First-principles data

Compound & Space group & Functional & Formation energy from the elements [eV/atom] \\
\hline
HfTa2C3 & Immm & r2SCAN & -0.8 \\
MnTl3 & P4_2/mnm & r2SCAN & 0.2 \\
TlCrO3 & Pnma & r2SCAN & -1.6 \\
KH2PO3S & Cm & r2SCAN & -1.6 \\